PBEsol run on PtCu2Ga (P4/mmm) finished: bulk elastic modulus = 185 GPa
HSE06 run on NbCu2 (P6/mmm) finished: bulk elastic modulus = 170 GPa
SevenNet-0+D3(BJ) (machine-learned potential) run on AlLiS2O8 (#12) finished: bulk elastic modulus = 57 GPa
PBEsol run on Mg5S4Se (#139) finished: bulk elastic modulus = 75 GPa
PBEsol run on ZnAuSrBa (#160) finished: bulk elastic modulus = 20 GPa
PBEsol run on Cd2Be2SeTe3 (#42) finished: bulk elastic modulus = 52 GPa
PBEsol run on Ca3BaTe4 (#221) finished: bulk elastic modulus = 38 GPa
PBEsol run on In2LaKBr6 (#146) finished: bulk elastic modulus = 13 GPa
PET-OMAD-S (machine-learned potential) run on PdCaO3 (#63) finished: bulk elastic modulus = 153 GPa
PET-OMat-S (machine-learned potential) run on CuTaHf (#123) finished: bulk elastic modulus = 144 GPa
HSE06 run on Mo4WNb (#65) finished: bulk elastic modulus = 279 GPa
PET-MAD-S 1.6 (machine-learned potential) run on Mg2Rb2H4ClF (#139) finished: bulk elastic modulus = 39 GPa